{"formula": "Cu3VSTe3", "sg": "No. 160", "xc": "LDA", "computed band gap [eV]": 0.4}
{"formula": "In9GaSnPb", "sg": "No. 25", "xc": "GGA-PBEsol", "computed band gap [eV]": 0.0}